Simulation summary

## PrGa2Al2 (I4/mmm)
PBE results
average DOS within approximately ±0.2 eV of the Fermi level: 1.103 states/eV per atom
spin polarization ratio near the Fermi energy: 56.75 %
highest spin moment of any atom: 2.108 Bohr magnetons

## ordered W0.5Mo0.5 (R-3m), constrained to the NbMo lattice
PBEsol results
average DOS within approximately ±0.2 eV of the Fermi level: 0.751 states/eV per atom
average Fermi velocity: 7.024 10⁵ m/s